When Ni3CuAg6Ru6 (No. 42) (strained +2.25% in shear between [001] and [100]) is calculated with r2SCAN, the nearest-neighbor distance averaged over all atoms is 2.600 Å, the distance from copper to the closest atom in its first coordination shell is 2.643 Å and the longest Cu–neighbour distance in the first coordination sphere is 2.965 Å.
We ran r²SCAN+rVV10 on WTe3 (Cmcm) (+3.6% shear strain between [001] and [100]) and found that its nearest-neighbor distance averaged over all atoms is 2.786 Å, its distance from tungsten to the closest atom in its first coordination shell is 2.760 Å and its longest W–neighbour distance in the first coordination sphere is 2.879 Å.
When CuScSr2O6 (No. 225) (using the Sr2ScAuO6 cell parameters) is calculated with r2SCAN, the nearest-neighbor distance averaged over all atoms is 2.128 Å and the average Cu-site bond length (6 nearest neighbors) is 1.927 Å.
When Cd4S3Se (Pm) (+3% shear strain between [100] and [001]) is calculated with HSE06, the nearest-neighbor distance averaged over all atoms is 2.562 Å, the distance from selenium to the closest atom in its first coordination shell is 2.633 Å and the longest Se–neighbour distance in the first coordination sphere is 2.660 Å.